DFT results

According to DFT-r2SCAN, a Zn atom (bonded to 4 O; 3.94 Å from the defect) at an O vacancy holding one H (charge +1; as H on metal; the missing O was bonded to 1 Ga and 3 Zn; nearest metals Ga at 1.7 Å, Zn at 2.0 Å, Zn at 2.3 Å, Zn at 2.4 Å and Zn at 3.4 Å) in amorphous Ga-Zn oxide (Ga:Zn = 1:5) (remark: not checked against measurements; a learned potential made the glass; without the cell's charged background, about 0.2 eV higher per unit of positive charge; with the core hole its sign may differ) has an initial-state zinc 1s core-electron binding energy minus its mean value in the film without defects of 0.04 eV and a change in the atom's initial-state Zn 1s binding energy on introducing the defect of 0.34 eV.